DFT results

- SnTe (space group Fm-3m), at the lattice parameters of GeTe: PBEsol Voigt–Reuss–Hill shear modulus 27.68 GPa, Young's modulus E in the Hill approximation 76.07 GPa, C11 268.5 GPa, C12 16.85 GPa, C44 2.24 GPa, Poisson's ratio (Hill) 0.374